According to r2SCAN, Ga₂Al₂N₃As (P3m1) (at 5 GPa) has an atomic volume of 13 A^3/atom.
According to HSE06, Na2SiSeO6 (R3) (+2.25% biaxial strain in the (11-20) plane) has an atomic volume of 11 A^3/atom.
At the LDA level, Ni2CuIn (P4/mmm) shows an atomic volume of 12 A^3/atom.
At the r2SCAN level, K2InBiI4Br2 (P1) shows an atomic volume of 44 A^3/atom.